Task: estimate the HSE06 result for ZnIn₄P₄S (space group R3m, No. 160).
Answer: HSE06 conduction-band complexity factor 0.9, HSE06 conduction-band effective mass in the light-mass direction 0.12 m_e, effective mass m* of electrons along the axis of largest mass from the HSE06 hybrid functional 0.12 m_e, HSE06 minimum direct CB1–CB2 splitting near the CBM 0.67 eV, assured electron complexity factor (HSE06) 0.9 and assured m*_DOS,e (HSE06) 0.11 m_e

Q: What does HSE06 give for AgZn2InTe4 (space group I-42m)?
A: The HSE06 conduction-band complexity factor is 0.9, the HSE06 conduction-band effective mass in the light-mass direction is 0.11 m_e, the effective mass m* of electrons along the axis of largest mass from the HSE06 hybrid functional is 0.11 m_e, the HSE06 minimum direct CB1–CB2 splitting near the CBM is 1.31 eV, the assured electron complexity factor (HSE06) is 0.9 and the assured m*_DOS,e (HSE06) is 0.10 m_e.